Computed values

Crystal  Space group  Case  Theory  Remark  Result
clean (111) surface of copper  -  Cl atom (bonded to Ta) of intact adsorbed TaCl5, coverage 1.14 per nm²  RPBE ΔSCF on r2SCAN+rVV10 geometries  not checked against measurements; a charge-transfer final state, so the main line may lie higher  core-level Cl 2p3/2 binding-energy shift (relative to Cl bonded to Ta in gaseous TaCl5, 2.27 Å from its heavy neighbour, after adding the adsorbate-free surface's work function) -3.47 eV
a free-standing (001) film of 6 cation layers cut from polar orthorhombic (Pca21) ZrO2  -  polar axis c, with 2 × (O added as a peroxide) on each face per 27 Å² cell, faces named by its polarization as cut  r2SCAN+rVV10  not checked against measurements; the film left that phase as it relaxed, and what it became depends on the search  spacing between cation layers 1 and 2 (counted from the polarization's positive face) 2.644 Å; spacing between cation layers 2 and 3 (counted from the polarization's positive face) 2.653 Å; spacing between cation layers 3 and 4 (counted from the polarization's positive face) 2.650 Å; spacing between cation layers 4 and 5 (counted from the polarization's positive face) 2.653 Å; spacing between cation layers 5 and 6 (counted from the polarization's positive face) 2.644 Å
H2O adsorbed on Ir(111) already carrying 5.8 O adatoms per square nanometre  -  1.03 nm² cell  rev-vdW-DF2  -  net Bader charge on the adsorbate 0.13 e; work function change on adsorption -0.60 eV; highest harmonic wavenumber of the adsorbate 3597 cm-1
(111)-oriented silicon with H termination (1 H per surface Si)  -  reaction Si-H* + AlMe2(OiPr) → Si-AlMe(OiPr)* + CH4 (ligand exchange on a hydrogen-ended surface), 1.15 nm² cell  HSE06-D3(BJ)//r2SCAN+rVV10 with a ωB97M-V cluster correction  not checked against measurements  adsorption energy before reaction (negative if bound) -0.58 eV; reaction energy (from the separated reactants to the separated products) -0.69 eV; reaction energy (from the separated reactants to the adsorbed products, before desorption) -0.88 eV; desorption energy of the gaseous product 0.19 eV
hydroxyl-terminated α-Al2O3(0001) (15.3 μ-OH/nm²)  -  band of the symmetric Si-C stretch of CH3 bonded to Si (one mode per cell) at the reacting site after the step O-H* + SiMe3(NMe2) → O-SiMe3* + HNMe2, 1.4 nm² cell  GGA-PBEsol  not checked against measurements; the product may have lower forms; rough, from few k-points  infrared intensity (per cell, summed over both in-plane directions) 27 km/mol
bare W(100)  -  one impact of a neutral 15 eV He atom, incident along the normal, on a line that passes 1.19 Å from W at the top and 1.11 Å from W 1.5 Å below the top, slab at 0 K, depths below the host's highest atom, negative above it  r2SCAN molecular dynamics  one trajectory, not a mean  depth of the projectile (at 0.5 fs) -3.27 Å; depth of the projectile (at 2.9 fs) -2.62 Å; depth of the projectile (at 5.3 fs) -1.97 Å; depth of the projectile (at 7.8 fs) -1.32 Å; depth of the projectile (at 10.4 fs) -0.68 Å; depth of the projectile (at 13.5 fs) -0.11 Å
beta-silicon nitride  P63/m, no. 176  O interstitial defect neighboring an O interstitial defect, charge -1, spin 1/2, about C1 symmetry, nucleus: Si with 4 N at 1.72 to 1.75 Å, 2.65 Å from the atom with the most spin  r2SCAN on HSE06 geometries  -  net spin on the atom (in its Voronoi cell) 0.018 electrons
Ti-substituted Hf0.5Zr0.5O2 with the tetragonal P42/nmc structure and an Ti cation fraction of 6.25%  -  clamped to the polar phase's (111) plane at -1% biaxial strain, in its own lowest orientation, one quasi-random Hf15Zr15Ti2O64 cell  HSE06 on r2SCAN+rVV10 geometries  not checked against measurements; the tetragonal cell is distorted, and is tetragonal only on average  theoretical band gap (counting any defect levels) 5.16 eV
Ta(NH)Cl2* dissociation to Ta(NH)Cl* + Cl* over ε-TaN(10-11) with N termination  -  -  r2SCAN+rVV10//rev-vdW-DF2  the same calculation in rev-vdW-DF2 missed its lab check; the barrier may be far too high, as the path may not begin at the reactant's lowest pose  activation barrier from the adsorbed reactant 0.67 eV
coherently strained W film on a WSe2 monolayer  -  3 monolayers  r2SCAN+rVV10  -  work function 4.28 eV; shortest distance from the first layer to substrate Se 2.58 Å; Bader charge per atom of the first layer 0.16 e; magnitude of the top layer's Hirshfeld spin moment per atom 0.00 μB; top layer's d-band centre relative to the Fermi level 0.31 eV
reaction HfF(OH)2(g) + e⁻ → Hf(OH)2⁺(g) + F(g) + 2e⁻  -  -  CCSD(T)//ωB97X-D3(BJ)  not checked against measurements  thermochemical threshold energy at 0 K 13.29 eV
Ti-substituted Pbca HfO2 (antipolar orthorhombic), Ti/(all cations) = 6.25%  -  clamped to the polar phase's (111) plane at +2% biaxial strain, in its own lowest orientation, one quasi-random Hf30Ti2O64 cell  HSE06 on r2SCAN+rVV10 geometries  not checked against measurements  highest filled level relative to the polar Pca21 film's (aligned at the anions) -0.04 eV; lowest empty level relative to the polar Pca21 film's (aligned at the anions) -0.17 eV
HfO2  Pca21  Ti on Hf's site  r2SCAN with HSE06 band edges  less sure for a partly filled d or f shell; the carriers may be the host's own; a charge may not be stable; the host's gap may be too narrow; this method missed its lab check  transition level above valence band (+2/0) 0.75 eV; transition level below conduction band (+2/0) 5.34 eV
SiHCH3 adsorbed on Sc/Si-terminated ScSi(010) (axes c < a < b)  -  -  rev-vdW-DF2  -  shortest bond from adsorbate Si to surface Si 2.38 Å; shortest bond from adsorbate Si to surface Sc 2.77 Å; shortest bond from adsorbate H to surface Sc 2.05 Å; longest C-H bond length within the adsorbate 1.11 Å; C-Si bond length within the adsorbate 1.95 Å; Si-H bond length within the adsorbate 1.60 Å
bare molybdenum(110)  -  reaction MoOCl4 → MoOCl3* + Cl* at a full inhibitor layer of bis(dimethylamino)dimethylsilane (bound by SiMe2(NMe2)2 → SiC6H17N2* + ½ H2; 2.0 per nm²), less one molecule per cell,, 1.54 nm² cell, gas at 10 Pa  transition-state theory on optB88-vdW//r2SCAN+rVV10  not checked against measurements; other bonds change too; with estimated vibrations  log10 of the net rate per site in s⁻¹, ignoring competing reactions (250 °C) 4.2; log10 of the net rate per site in s⁻¹, ignoring competing reactions (400 °C) 4.1; log10 of the net rate per site in s⁻¹, ignoring competing reactions (550 °C) 4.0
H2O coadsorbed with acac on Ru(10-15) (acac preadsorbed at 1.8 nm⁻²)  -  1.69 nm² cell, acac: acetylacetonate  r2SCAN+rVV10//rev-vdW-DF2  the same calculation in rev-vdW-DF2 missed its lab check on clean surfaces; the clean surface's cell may differ in width  change in adsorption energy from the clean surface (positive if weaker) -0.36 eV